Computed values

Q: What does PBE+U give for Eu$_2$F$_6$Fe (Cmce)?
A: The enthalpy of formation is -3.60 eV atom⁻¹.

Q: What does WC give for AuNiIn8 (C222) (remark: doubtful: it includes the strain energy of another functional's geometry)?
A: The enthalpy of formation is -0.08 eV atom⁻¹.

Q: What does PBE+D3(BJ) give for Ge$_2$O$_8$SiZr (Pmm2)?
A: The enthalpy of formation is -2.11 eV atom⁻¹.

Q: What does PBEsol give for Co$_4$NbTi (F$\bar{4}$3m)?
A: The enthalpy of formation is -0.28 eV atom⁻¹.

Q: What does LDA give for Pb$_3$SSnTe$_3$ (P4/mmm)?
A: The enthalpy of formation is -0.36 eV atom⁻¹.

Q: What does PBEsol give for CdCoAl4 (Pmma)?
A: The enthalpy of formation is -0.19 eV atom⁻¹.

Task: estimate the PBEsol result for B$_4$InN$_5$ (R3m).
Answer: enthalpy of formation -0.62 eV atom⁻¹

Q: What does PBE give for cubic perovskite lanthanum scandium oxide (Pm$\bar{3}$m)?
A: The enthalpy of formation is -3.34 eV atom⁻¹.

Q: What does PBEsol give for KBiSn2O6 (Amm2)?
A: The enthalpy of formation is -1.63 eV atom⁻¹.

Task: estimate the PBE result for WMo₂ReS₈ (P3m1) (remark: doubtful: it includes the strain energy of another functional's geometry).
Answer: enthalpy of formation -0.72 eV atom⁻¹

Q: What does r2SCAN give for ordered Cd$_{0.5}$Hg$_{0.5}$S$_{0.25}$Se$_{0.25}$Te$_{0.5}$ (Pmm2)?
A: The enthalpy of formation is -0.41 eV atom⁻¹.

Task: estimate the PBE result for CN$_2$Sr$_6$Te (P4/mmm).
Answer: enthalpy of formation -0.34 eV atom⁻¹

Task: estimate the SevenNet-l3i5 (machine-learned potential) result for ordered Sn$_{0.5}$Si$_{0.125}$Ge$_{0.375}$ (P3m1).
Answer: enthalpy of formation 0.05 eV atom⁻¹

Task: estimate the LDA result for delafossite silver aluminium oxide (R$\bar{3}$m).
Answer: enthalpy of formation -2.33 eV atom⁻¹

Q: What does PBE give for BiCu$_6$In (Pmm2)?
A: The enthalpy of formation is 0.09 eV atom⁻¹.

Task: estimate the PBE result for B$_2$CoPt (P2$_1$/m).
Answer: enthalpy of formation -0.10 eV atom⁻¹

Q: What does PBE give for TmEr₄Ni₂Sn (I4/mcm)?
A: The enthalpy of formation is -0.47 eV atom⁻¹.

Task: estimate the WC result for NaBiSeTe (R3m) (remark: doubtful: it includes the strain energy of another functional's geometry).
Answer: enthalpy of formation -0.61 eV atom⁻¹

Task: estimate the PET-MAD-S 1.6 (machine-learned potential) result for tantalum monophosphide (I4$_1$md).
Answer: enthalpy of formation -1.01 eV atom⁻¹

Q: What does PBEsol give for ordered Ti$_{0.75}$Zr$_{0.25}$O$_2$ (I$\bar{4}$2m)?
A: The enthalpy of formation is -3.18 eV atom⁻¹.

Q: What does PBEsol give for O$_6$Pb$_2$SbV (P4/mmm)?
A: The enthalpy of formation is -1.54 eV atom⁻¹.

Task: estimate the PBE+D3(BJ) result for Al$_2$Bi$_2$Ga$_2$S$_9$ (Pbam) (remark: doubtful: it includes the strain energy of another functional's geometry).
Answer: enthalpy of formation -0.72 eV atom⁻¹

Q: What does PBEsol give for titanium orthosilicate (Fmmm)?
A: The enthalpy of formation is -2.94 eV atom⁻¹.

Q: What does PBEsol give for Ge$_2$NiPtTi$_2$ (P$\bar{4}$m2)?
A: The enthalpy of formation is -0.80 eV atom⁻¹.

Q: What does PBEsol give for ordered Ba$_{0.5}$Sr$_{0.5}$TiO$_3$ (Imm2)?
A: The enthalpy of formation is -3.24 eV atom⁻¹.

Task: estimate the PBE result for caesium lithium molybdate (I$\bar{4}$).
Answer: enthalpy of formation -2.24 eV atom⁻¹

Task: estimate the MACE-MPA-0 (machine-learned potential) result for GeSc$_4$Te$_7$ (P$\bar{3}$m1) (remark: doubtful: it includes the strain energy of another functional's geometry).
Answer: enthalpy of formation -0.97 eV atom⁻¹

Task: estimate the LDA result for O$_2$PbSSn (I4mm) (remark: doubtful: it includes the strain energy of another functional's geometry).
Answer: enthalpy of formation -1.11 eV atom⁻¹

Q: What does PBE give for BaO$_6$SnZr$_2$ (P4/mmm) (remark: doubtful: it includes the strain energy of another functional's geometry)?
A: The enthalpy of formation is -2.81 eV atom⁻¹.

Q: What does r2SCAN give for O$_3$SbSr (Pm$\bar{3}$m)?
A: The enthalpy of formation is -2.09 eV atom⁻¹.

Task: estimate the PBEsol result for AsFeI (Pmn2$_1$).
Answer: enthalpy of formation -0.12 eV atom⁻¹

Q: What does MS2 give for PbZrO3 (I4/m) (remark: doubtful: it includes the strain energy of another functional's geometry)?
A: The enthalpy of formation is -2.58 eV atom⁻¹.